formula & system & theory & remark & NQCC C_Q for ¹⁷O [MHz] \\
\hline
underdense amorphous InGaZnO4 of density 4.75 g/cm³ & O atom (bonded to 1 In, 1 Ga and 2 Zn; 2.95 Å from the defect) at interstitial H (charge -1; as H on metal; nearest metals Ga at 1.7 Å, Zn at 1.8 Å, Ga at 3.1 Å, In at 3.4 Å and In at 3.5 Å) & LAK on r2SCAN geometries & such values missed their lab check; a learned potential made the glass; usually not the lowest form at this charge & 2.49 \\
amorphous InZnO_x (In/Zn = 1/1) & O atom (bonded to 3 In and 1 Zn at 2.14 to 2.41 Å), sample 3, generated by quenching, no defect introduced & HSE06 on r2SCAN geometries & such values missed their lab check; a learned potential made the glass & 4.10 \\